First-principles data

Q: What does r2SCAN+rVV10 give for C₁₃H₁₀Cl₂N₂PdS (P1̄, #2)?
A: The shortest Pd–C bond length is 1.98 Å and the shortest Pd–Cl bond length is 2.31 Å.

Q: What does DFT (r2SCAN) give for α-Li₅GaO₄?
A: The shortest Ga–O bond length is 1.84 Å and the shortest Li–O bond length is 1.89 Å.

Task: estimate the DFT (r2SCAN) result for Mo₂Ni (I4/mmm, #139).
Answer: nearest-neighbour Mo–Mo distance 2.61 Å and nearest-neighbour Ni–Ni distance 2.61 Å

Q: What does DFT (r2SCAN) give for NiPt₆Au (P4/mmm, #123)?
A: The shortest Ni–Pt bond length is 2.70 Å, the nearest-neighbour Pt–Pt distance is 2.70 Å and the shortest Pt–Au bond length is 2.77 Å.

Task: estimate the DFT (r2SCAN) result for Nb₆CoGa (Pm3̄, #200).
Answer: nearest-neighbour Nb–Nb distance 2.50 Å, shortest Nb–Co bond length 2.85 Å and shortest Nb–Ga bond length 2.87 Å

Task: estimate the r2SCAN+rVV10 result for Ga2TeSe2 (Cc).
Answer: shortest Ga–Se bond length 2.45 Å and shortest Ga–Te bond length 2.53 Å

Task: estimate the r2SCAN+rVV10 result for (C6H4O2)(C6I2F4) (P-1).
Answer: shortest C–H bond length 1.08 Å, shortest C–O bond length 1.23 Å, nearest-neighbour C–C distance 1.34 Å, shortest C–F bond length 1.34 Å and shortest C–I bond length 2.08 Å

Task: estimate the DFT (r2SCAN) result for TiNb3C4 (Cmmm).
Answer: shortest Ti–C bond length 2.20 Å and shortest Nb–C bond length 2.22 Å